a free-standing (100) film of 6 cation layers cut from rutile (P42/mnm) SnO2, 2×1 cell, with 2 × (O replaced by NH) on each face per 30 Å² cell by r²SCAN+rVV10 (remark: not checked against measurements) -> surface stress along the 6.40 Å cell edge (tensile positive) 2.74 N/m, surface stress ⊥ 6.40 Å cell edge (+ tensile, − compressive) -0.54 N/m, magnitude of the surface shear stress along the 6.40 Å cell edge 0.00 N/m